r²SCAN+rVV10 (on a learned potential's structures, which DFT didn't relax again where its forces were small, with any size correction from that potential's own relaxations) run on cesium tin(IV) bromide (space group P63mc, no. 186), ion: Br, by: vacancy, directions: 1 finished: Em(V_Br) = 0.95 eV